According to ωB97X-D3(BJ), gaseous AsH3⁺ (doublet, cation of: arsine) has a net atomic charge of arsenic in the Hirshfeld scheme of 0.66 e, a per-atom H Hirshfeld charge of 0.11 e, an unpaired spin population on arsenic from Hirshfeld analysis of 0.88 and a Hirshfeld ρ$_{s}$ per H atom of 0.04.
According to r2SCAN, a vacancy of W in amorphous W4N (mean over sites) (remark: not checked against measurements; a learned potential made the glass; sites were chosen for an easy hop of the host's atom) has a W–vacancy exchange barrier for a neighbouring W atom of 0.80 eV.
According to HSE06 on r2SCAN geometries, an O atom (bonded to 2 In and 1 Ga; 2.61 Å from the defect) at interstitial H (charge -1; as H on metal; nearest metals Ga at 1.6 Å, Ga at 2.0 Å, Zn at 2.6 Å, Zn at 3.1 Å and In at 3.3 Å) in amorphous mixed oxide of indium, gallium and zinc in the atomic proportions 2:1:3 (remark: such values missed their lab check; a learned potential made the glass; usually not the lowest form at this charge) has a ¹⁷O quadrupole coupling constant (C_Q) of 5.02 MHz.
At the B3LYP-D4/C-PCM with no outer waters level, aqueous [CeCl(OH)(H2O)6]⁺ (dodecahedral, doublet) shows a max. harmonic vib. freq. of 3838 cm⁻¹.
According to DD-r2SCAN, the As$_\text{Ga}$ defect in wurtzite gallium nitride [P6$_{3}$mc, hexagonal] (energetically preferred configuration in each charge state) (remark: not checked against measurements) has a V$_{rel}$ (q = 0) of 5.8 Å3, a slope of the defect formation energy versus biaxial strain in the (001) plane (tensile positive) for charge state 0 of 11 meV/% and a strain coefficient of the formation energy for uniaxial stress along [100], tension positive, charge state q = 0 of 4 meV/%.
According to r2SCAN ΔSCF on r2SCAN+rVV10 geometries, an N atom (bonded to 2 C and Si, and to Ru of the surface) of intact adsorbed SiH3(NMe2) on bare RuAl(110) (coverage 1.00 per nm²) (remark: not checked against measurements; at best metastable, as a reacted form is lower) has a core-level N 1s binding-energy shift (relative to N bonded to 2 C and Si in gaseous SiH3(NMe2), after adding the adsorbate-free surface's work function) of -0.07 eV, an initial-state part of the N 1s shift (relative to N bonded to 2 C and Si in gaseous SiH3(NMe2), after adding the adsorbate-free surface's work function) of 2.42 eV and a final-state (screening) part of the N 1s shift (relative to N bonded to 2 C and Si in gaseous SiH3(NMe2), after adding the adsorbate-free surface's work function) of -2.49 eV.
According to transition-state theory on rev-vdW-DF2//r2SCAN+rVV10, the ligand transfer F* + AlCl2(CH3) → Cl* + AlFCl(CH3), which hands Cl to a top Si atom (originally bonded to 3 O and 1 F) on F-covered α-cristobalite SiO$_{2}$(101), 4.9 F per nm² (1.63 nm² slab cell) (remark: r2SCAN+rVV10 missed its lab check on barriers; a higher saddle may lie on the way; the products lie above the transition state) has a log10 of the pseudo-first-order rate constant in s⁻¹ per free site, from the gas at 1 Torr and 150 °C of -4.5, a log10 of the pseudo-first-order rate constant in s⁻¹ per free site, from the gas at 1 Torr and 250 °C of -3.7, a log10 of the pseudo-first-order rate constant in s⁻¹ per free site, from the gas at 1 Torr and 350 °C of -3.0, a common logarithm of the elementary-step rate constant in s⁻¹ at 150 °C, referenced to the adsorbed state of 2.2, a common logarithm of the elementary-step rate constant in s⁻¹ at 250 °C, referenced to the adsorbed state of 4.0 and a common logarithm of the elementary-step rate constant in s⁻¹ at 350 °C, referenced to the adsorbed state of 5.3.
At the r2SCAN level, the B$_\text{Al}$–H$_\text{i}$ center in 2H-aluminum nitride (charge +1, Cs symmetry, local vibrational mode: the 3rd highest of 3) shows a ν$_{harm}$ of 964 cm⁻¹, a harmonic LVM frequency ω after D-for-H substitution at the defect of 956 cm⁻¹ and a harmonic local-mode frequency with boron-10 substituted for the defect's boron-11 atom of 991 cm⁻¹.
According to optB88-vdW//PBE0-D3(BJ), the gas-phase reaction Zr(CH3O)(MeCp)2(CH3) → Zr(cyclo[C(CH2)CHCHCHCH])(MeCp)(CH3) + CH3OH (remark: the same calculation in ωB97M-V missed its lab check on main-group barriers; the saddle lies below the separated products) has an enthalpy barrier at 298 K for one step of 175.1 kJ mol⁻¹.
At the r2SCAN ΔSCF on r2SCAN+rVV10 geometries level, a Cl atom (in AlCl2; bonded to Al) of reacted AlMeCl2 (split into AlCl2 (on Ir and O) and CH3 (on O)) on Ir(111), with a quarter layer of O in fcc hollows (2×2) (coverage 0.98 per nm²) (remark: its lab check passed, but had no case like this; other products may be lower) shows an E$_{B}$(Cl 2p3/2) (E$_{F}$ = 0, calibrated to one experimental line) of 198.25 eV.
At the PBEsol level, anatase TiO$_{2}$ co-doped with 1 Lu on Ti and 1 F on O sites per 8 formula units (lowest arrangement found, stress-free, space group Cmm2, the ideal anatase cell's axes a ≤ b, single domain at 0 K and fixed strain) (remark: the same calculation in r2SCAN+rVV10 missed its lab check; the cell is polar, so this may be a frozen ferroelectric's response) shows an effective dielectric constant along the b axis over a ±1 MV/cm field range of 109, an induced polarisation along the b axis at 1 MV/cm of 9.54 μC/cm2 and an energy stored per unit volume in a 1 MV/cm field parallel to b of 4.03 J/cm³.
According to HSE06 + Boltzmann transport with a constant mean free path, α2-Au$_{3}$Zn (crystal structure from r²SCAN, lattice constants ordered c < b < a) (remark: the same calculation in r2SCAN missed its lab check) has an apparent carrier concentration from the magnitude of the mean Hall coefficient at 295 K of 1.31 ×10²² cm⁻³ and a Hall mobility per nanometre of carrier mean free path (T = 295 K) of 2.32 cm²/(V s).
According to ωB97M(2) with measured sublimation enthalpies and rev-vdW-DF2's formation energy of the solid, the reaction Rh(Me-amd)(CO)2(g) + 2 SiH2I2(g) → RhSi(s) + SiI4(g) + CH3CHNCH3(g) + HCN(g) + 2 CO(g) + 5/2 H2(g) (Me-amd: N,N'-dimethylacetamidinate) (remark: the same calculation in ωB97M-V missed its lab check) has a Δ$_{r}$H(298 K) of 0.22 eV.
At the transition-state theory on ωB97M-V//PBE0-D3(BJ) level, the gas-phase reaction SiMe3(nBu) → SiHMe3 + C4H8 (C4H8: 1-butene) (remark: not checked against measurements) shows a decadic logarithm of k∞ in s⁻¹ at a temperature of 200 °C of -26.3, a decadic logarithm of k∞ in s⁻¹ at a temperature of 300 °C of -19.3 and a decadic logarithm of k∞ in s⁻¹ at a temperature of 400 °C of -14.4.
At the binary-encounter-Bethe (BEB) theory on Hartree-Fock orbitals with an ωB97M-V threshold level, gaseous SnMe3(CH2Ph) (name: (benzyl)trimethyltin) (remark: not checked against measurements) shows a total ionization cross section at an incident electron energy of 70 eV of 28.0 Å², a total ionization cross section at an incident electron energy of 100 eV of 26.9 Å², a total ionization cross section at an incident electron energy of 200 eV of 21.0 Å², a total ionization cross section at an incident electron energy of 500 eV of 12.1 Å² and a total ionization cross section at an incident electron energy of 1000 eV of 7.31 Å².
At the ωB97M-V//ωB97X-D3(BJ) level, the gas-phase dissociative ionization e⁻ + CuCl(vtms) → Cu(vtms)⁺ (rearranged) + Cl + 2 e⁻ (vtms: vinyltrimethylsilane) (remark: not checked against measurements) shows an E$_{th}$ (thermochemical, 0 K) of 10.49 eV.
According to r2SCAN, the As$_\text{S}$ defect in zinc-blende cadmium sulfide has a d$_{min}$(As–S), q = +3 of 2.29 Å, an As displacement from the ideal lattice site, charge state +3 of 1.66 Å, a d$_{min}$(As–S), q = +2 of 2.28 Å, an As displacement from the ideal lattice site, charge state +2 of 0.74 Å, a d$_{min}$(As–Cd), q = 0 of 2.56 Å and an As displacement from the ideal lattice site, charge state 0 of 0.05 Å.
According to r2SCAN ΔSCF on r2SCAN+rVV10 geometries, an O atom (bonded to H and C, and to In of the surface) of intact adsorbed MeOH on bare InP(110) (coverage 0.68 per nm²) (remark: not checked against measurements) has an O 1s core-level shift relative to O bonded to H and C in gas-phase methanol of -0.81 eV, an initial-state part of the O 1s shift (relative to O bonded to H and C in gaseous MeOH) of 1.91 eV and a final-state (screening) part of the O 1s shift (relative to O bonded to H and C in gaseous MeOH) of -2.72 eV.
According to LDA on r2SCAN+rVV10 geometries, In replacing Al at the 180° (11$\bar{2}$0) DW in wurtzite-phase AlN (armchair domain wall, defect charge 0, wall area per defect 107 Å², moving as a flat plane) (remark: not checked against measurements) has an easier-direction activation barrier for a domain-wall step across the defect of 1.908 eV, a barrier to the wall stepping through the defect in the less favorable direction of 1.908 eV, a largest overall uphill energy for the domain wall to get past the defect, easier of the two directions of 2.145 eV, a maximum cumulative energy rise as the domain wall passes the defect, harder direction of 2.145 eV and a domain-wall motion barrier without the defect, for the same wall area of 1.946 eV.
At the r2SCAN+rVV10 level, a Hf atom (in Cl2H3HfN2; bonded to 2 N and 2 Cl, and to 4 N of the surface) of the adsorbed product of the step N-HfCl3* + N2H4 → N-HfCl2(NHNH2)* + HCl (earlier: HfCl4 binds at N-H and loses Cl as HCl) on β-Si3N4(0001) with 6.0 NH2 and 6.0 NH per nm² (coverage 0.67 per nm²) (remark: the product may have lower forms) shows a min. Hf-N bond distance of 2.14 Å, a maximum bond distance r$_{max}$(Hf–N) of 2.30 Å, a min. Hf-Cl bond distance of 2.52 Å, a maximum bond distance r$_{max}$(Hf–Cl) of 2.57 Å, a min. Hf-N bond length (to surface) of 2.14 Å and a distance from Hf to the farthest surface N atom bonded to it of 2.65 Å.
According to ωB97M-V/SMD//B3LYP-D4, aqueous-phase Ge–O bond scission by HF + H$_{3}$O⁺ in the GeO$_{2}$ model cluster GeF$_{3}$-OGe(OH)$_{3}$ (reactants plus 3 explicit H2O, preformed etchant complex conc. 1 M, associative mechanism) (remark: this method missed its lab check) has an electronic energy of the third intermediate (an adduct) with respect to the isolated reactants of -127.5 kJ mol⁻¹, an electronic energy of the fourth transition state relative to the separated reactants (Ge-O breaks and H transfer) of -84.6 kJ/mol and an electronic energy of the product complex relative to the isolated reactants of -129.4 kJ mol⁻¹.
At the r2SCAN+rVV10 level, a substrate-free Hf$_{0.5}$Zr$_{0.5}$O$_{2}$ film 8 cation layers thick, cut parallel to the (100) plane of the tetragonal P42/nmc crystal (bare slab biaxially strained by -3%, Hf and Zr on alternating cation planes, indices based on a 3.6 × 3.6 × 5.2 Å unit cell) (remark: not checked against measurements; the film left that phase as it relaxed, and what it became depends on the search) shows an effective co-ordination number of cation layer 7, counting inwards from the face whose vacuum level is higher of 6.5 and an effective co-ordination number of cation layer 8, counting inwards from the face whose vacuum level is higher of 5.5.
At the PBE0-D3(BJ) level, gaseous CaCp2 shows a coordination bond length Ca-C, central atom to ligand of 2.615 Å, a central Ca atomic charge from intrinsic atomic orbitals of 1.90 e and an atoms-in-molecules (AIM) charge of the central Ca atom of 1.51 e.
At the PBE0-D3(BJ)//ωB97X-D3(BJ) level, gaseous Rh(SiH2Cl)Cl2 shows an E(singlet) − E(triplet) of 12.4 kJ mol⁻¹.